HSE12s gives a (001)-oriented film of Pd₄PtRh (approximately 13 Å thick, indexed in the ordered unit cell, with Ni on the outermost Pd sites) a computed band gap of 0.00 eV.